Computed values

r2SCAN+rVV10 run on (001) Al₇BN₈ surface [Cm, #8] (remark: from the mean of two faces 0.7 eV apart) finished: EA (semi-local DFT) = 1.86 eV, semilocal IP = 6.18 eV
DFT-r2SCAN run on HfTe₄ [P4/mcc, #124] finished: modulus of rigidity (G) = 24 GPa, modulus of elasticity = 56 GPa
derived from HSE06, and from the study of doping limits (r2SCAN+rVV10, against HSE06's band edges) run on Sr₂CdAs₂ [Cmc2₁, #36] finished: energy span from the hole-doping limit to the electron-doping limit = 1.60 eV
DFT-r2SCAN run on Zr4C3 [C2/m] finished: magnetization M = 0.00 μB/atom
DFT-r2SCAN run on (110) RePt₈ surface [I4/mmm, #139] finished: surface energy per unit area = 1.79 J/m2
r2SCAN+rVV10 run on InAl₂P₃ [Cc, #9] finished: average volume per atom = 21.9 Å^3/atom
r2SCAN+rVV10 run on (100) BaCuSb₂ surface [P4/nmm, #129] finished: workfunction = 3.74 eV
DFT-r2SCAN run on (320) Lu₂TiO₅ surface [Ama2, #40] finished: surface energy per unit area = 1.05 J/m2
RPBE run on (001) MgRhSn₄ surface [I4/mcm, #140] finished: surface energy per unit area = 0.27 J/m2
G₀W₀@r2SCAN run on RbHCl2 [I4/mcm] finished: calculated E_g^QP (G₀W₀) = 8.69 eV
r2SCAN+U run on La₁₆CdNi₇Ir₈O₄₈ [P1̄, #2] finished: mass per unit volume = 8.32 g/cm^3, formation energy ΔE_cp relative to the most competing phases = 8 meV/atom
DFT-r2SCAN run on CaNi₂Si₂ [I4/mmm, #139] finished: majority-minus-minority spin polarisation of the current = 0.00 %, smallest unscreened plasma frequency for any polarisation direction = 5.42 eV, highest Drude plasma frequency along any direction = 5.48 eV, resistivity × mean free path (ρλ) = 9.6 10⁻¹⁶ Ω m², minimum ρλ over the transport axes = 8.9 10⁻¹⁶ Ω m², (ρλ)_max (worst axis) = 11.4 10⁻¹⁶ Ω m²
PBE0 run on SrMgHf₇O₁₆ [P1, #1], spin-paired calculation finished: ΔH_f = -3.49 eV atom⁻¹
DFT-r2SCAN run on TaGe₂ [P6₂22, #180] finished: elongation of the Wulff shape = 1.12, degree of flatness of the equilibrium particle shape = 1, Wulff area ratio A_{hkl}/A_total for the dominant form = 49 %, surface energy weighted by Wulff facet area fractions = 1.49 J/m2, energy of formation of a 5 nm nanocrystal = -0.011 eV atom⁻¹, sphericity of the Wulff shape = 0.96
DFT-r2SCAN run on (110) FeB₂ surface [Pmmn, #59] finished: workfunction = 5.18 eV
DFT-r2SCAN run on Zn₂SnSe₄ [I4̄2m, #121] finished: average volume per atom = 25.8 Å^3/atom
DFT-r2SCAN run on Lu₂PtN₂ [I4/mmm, #139] finished: average volume per atom = 14.1 Å^3/atom
r2SCAN+rVV10 run on BaLaAlO₄ [P2₁2₁2₁, #19] finished: mass per unit volume = 5.90 g/cm^3, formation energy ΔE_cp relative to the most competing phases = -13 meV/atom, E_coh = 6.56 eV atom⁻¹
DFT-r2SCAN run on (321) NdMn₃V₄O₁₂ surface [Im3̄, #204] finished: surface energy per unit area = 1.44 J/m2
DFT-r2SCAN run on Ba₁₂CaAu₇ [R3̄, #148] finished: magnetization M = 0.00 μB/atom
DFT-PBEsol run on Zr7N8 [P-1], (120) surface finished: workfunction = 2.61 eV
DFT-r2SCAN run on Ca₄₈SnGe₇O₆₄ [Fm3̄m, #225] finished: ΔH_f = -2.96 eV atom⁻¹
the study of adsorption in HSE06 (starting from r2SCAN's structures) run on (110) BaZn₂O₃ surface [Cmc2₁, #36], slab: large finished: HSE06 adsorption energy of OH = 1.41 eV
DFT-r2SCAN run on FeB₂O₄ [P2₁/c, #14] finished: average volume per atom = 8.2 Å^3/atom